compound  space group  theory  mean atomic volume [A^3/atom]
Sc<sub>2</sub>TiO<sub>5</sub>  Cmc2<sub>1</sub>, no. 36  HSE06  12.4
Na<sub>3</sub>SI  Pnma, no. 62  r2SCAN+rVV10  28.4
anti-Th3P4-type La<sub>4</sub>Bi<sub>3</sub>  -  r2SCAN+rVV10  34.2
Y<sub>8</sub>Si<sub>7</sub>O<sub>25</sub>(NO<sub>3</sub>)  Cm, no. 8  r2SCAN0  12.7